Compound	Space group	Method	Remark	Pugh ratio (K/G)	Longitudinal sound velocity v_L [km/s]	v_t [km/s]	Average acoustic velocity [km/s]	Debye temperature [K]	κ_min [W m-1 K-1]
monoclinic RhPtTe4	#10	r²SCAN+rVV10	metallic, and in good metals electrons carry most of the heat	1.82	3.37	1.90	2.11	216	0.47
triclinic C15H13BrN2	#2	r²SCAN+rVV10	-	2.53	3.15	1.60	1.80	251	0.78
C8H8Cl2O4S	P-1	r²SCAN+rVV10	-	1.82	3.57	2.01	2.23	300	0.86
orthorhombic Ga4La	#74	DFT (r2SCAN)	metallic, and in good metals electrons carry most of the heat	1.87	4.17	2.33	2.60	282	0.65
tetragonal In2Rh	#123	DFT (r2SCAN)	metallic, and in good metals electrons carry most of the heat	2.26	4.46	2.35	2.63	283	0.67
monoclinic AgCuSe (copper silver selenide)	#12	DFT (r2SCAN)	metallic, and in good metals electrons carry most of the heat	2.13	2.75	1.48	1.65	181	0.43
orthorhombic Au5RhSc6	#65	DFT (r2SCAN)	metallic, and in good metals electrons carry most of the heat	3.09	4.14	1.97	2.21	247	0.63
BaW2O6	C2/m	r²SCAN+U	-	2.81	4.34	2.14	2.40	285	0.77
tetragonal Fe3B2	#127	DFT (r2SCAN)	metallic, and in good metals electrons carry most of the heat	1.47	7.91	4.73	5.23	753	2.3
tetragonal Ga2Ir2Mg	#127	DFT (r2SCAN)	metallic, and in good metals electrons carry most of the heat	2.89	4.69	2.28	2.57	308	0.84
Hg3BeS4	I-42m	DFT (r2SCAN)	-	3.00	3.76	1.81	2.03	214	0.52
cubic AuCo5S8	#216	DFT (r2SCAN)	metallic, and in good metals electrons carry most of the heat	2.40	5.64	2.92	3.27	389	1.0
monoclinic AlPt2Ca2	#15	DFT (r2SCAN)	metallic, and in good metals electrons carry most of the heat	2.16	4.18	2.24	2.50	269	0.63
cubic Ca6Si2ON	#225	DFT (r2SCAN)	metallic, and in good metals electrons carry most of the heat	1.44	6.96	4.18	4.63	497	1.1
(H3O)UVO6	P21/c	r²SCAN+rVV10	-	1.95	3.97	2.19	2.44	323	0.92
cubic GaFeV6	#200	DFT (r2SCAN)	metallic, and in good metals electrons carry most of the heat	1.87	6.58	3.68	4.09	519	1.4